## NiLaC (P4₂/mmc)
r2SCAN results
bulk elastic modulus: 122 GPa

## cuprite (red copper oxide)
r²SCAN+rVV10 results
bulk elastic modulus: 132 GPa
experiment: bulk modulus 111.96 GPa (298 K, adiabatic)